ZnGeO<sub>3</sub> (space group Pnma), neutral zinc-site vacancy (V<sub>Zn</sub>), Zn-rich conditions; r2SCAN meta-GGA; formation enthalpy 6.19 eV
wurtzite AlSb (space group P63mc), Sb vacancy, in the growth that favours it most; r2SCAN+rVV10 with HSE06 band edges (remark: further charges may be stable); defect formation enthalpy with the Fermi energy at midgap 3.19 eV
In2TeSe (space group P-6m2), (0001) surface, ending in Se over In, from the bulk band edges; HSE06 hybrid DFT; EA 4.68 eV
Cu3NbSe2S2 (space group Cmm2), F on S's site; r2SCAN with HSE06 band edges; ε(+1/0) − E<sub>v</sub> 1.49 eV; E<sub>c</sub> − ε(+1/0) 0.83 eV; ε(0/-1) − E<sub>v</sub> 2.22 eV; E<sub>c</sub> − ε(0/-1) 0.10 eV
CaMg(AsO4)F (space group C2/c), Mn on Mg's site; r2SCAN with HSE06 band edges; E<sub>ZPL</sub> (electron capture, initial charge +1) 3.21 eV; reorganisation energy λ for electron capture by a centre of charge +1 1.59 eV; mean energy of the phonons coupled to electron capture by a center of charge +1 70 meV; HR factor S, lower limit (e⁻ capture, charge state +1) 22.7; classical CC-diagram barrier to nonradiative electron trapping by a defect of charge +1 0.42 eV; peak photon energy emitted if electron capture by the +1 charge state is radiative 1.63 eV
Ba3BiN (space group P63/mmc), (11-20) surface, ending in Ba over BaBiN, from the bulk band edges; r2SCAN+rVV10; ionization energy 2.24 eV
alpha-Ga<sub>2</sub>O<sub>3</sub> (space group R-3c), gallium vacancy (V<sub>Ga</sub>) diffusion, ion charge: 3, path: the easiest that leads in all three directions; r2SCAN on a learned potential's paths; 3D migration barrier 1.69 eV
ordered AgInSe<sub>1.5</sub>S<sub>0.5</sub> (space group C2), (001) surface plane, top layer Se, then In, from the bulk band edges; r2SCAN+rVV10; ionization energy 5.79 eV
Ca<sub>4</sub>Bi<sub>2</sub>O (space group I4/mmm), (001) surface plane, top layer Ca, then Bi, from the bulk band edges; HSE06 hybrid DFT; ionization energy 4.00 eV
monoclinic HfO<sub>2</sub>, complex of an yttrium substitutional on hafnium and a nitrogen substitutional on oxygen (Y<sub>Hf</sub>–N<sub>O</sub>); HSE06 hybrid DFT (remark: shallow levels aren't counted); most negative thermodynamically stable charge state -2 e
NiAs-type BaO (space group P63/mmc), O vacancy; r2SCAN with HSE06 band edges (remark: further charges may be stable); photoluminescence linewidth at 300 K for recombination of a valence-band hole with the defect in charge state +1 0.45 eV
ordered Hf<sub>0.25</sub>Ti<sub>0.75</sub>O<sub>2</sub> (space group P-1), chromium substitutional on hafnium (Cr<sub>Hf</sub>); r2SCAN with HSE06 band edges; spectral width of the emission at T = 300 K (e⁻ capture, initial q = 0) 0.67 eV
Mo<sub>4</sub>O<sub>11</sub> (space group Pc); r2SCAN+U; net magnetization 0.00 μ_B/atom
HfZrO4 (space group Pc), Sr on Hf's site next to Ti on Hf's site, an ordered alloy; r2SCAN meta-GGA (remark: the host may rearrange around Sr_Hf–Ti_Hf(+1); a lower state of Sr_Hf–Ti_Hf(+1) may be missing; the host may rearrange around Sr_Hf(+1)); binding energy of the complex ((Sr<sub>Hf</sub>-Ti<sub>Hf</sub>)<sup>+1</sup> from Sr<sub>Hf</sub><sup>+1</sup> + Ti<sub>Hf</sub><sup>0</sup>, energy cost of separating the pair) 0.72 eV
AgZn<sub>3</sub>GaS<sub>5</sub> (space group P1), zinc-on-gallium antisite defect (Zn<sub>Ga</sub>), Wyckoff position 1a at (0.01, 0.19, 0.6), chemical potentials most favourable to the defect; r2SCAN with HSE06 band edges (remark: further charges may be stable); defect formation energy ΔH<sub>D</sub>,q (q = +1, E<sub>F</sub> = E<sub>V</sub>) 0.91 eV; defect formation energy ΔH<sub>D</sub>,q (q = -1, E<sub>F</sub> = E<sub>V</sub>) 1.35 eV
Sc<sub>3</sub>AsSe<sub>2</sub> (space group Immm), (001) surface plane, top layer Se, then Sc; r2SCAN meta-GGA; tensile surface stress τ averaged over in-plane directions 1.0 N/m